{"compound": "ZnAlSn2As4", "space_group": "I-42m", "method": "r2SCAN+rVV10", "shear modulus [GPa]": 11.2, "Young's modulus [GPa]": 31.6, "Poisson ratio": 0.41, "density [g/cm³]": 5.05, "hydrostatic bulk modulus [GPa]": 57.9, "universal anisotropy index": 0.16}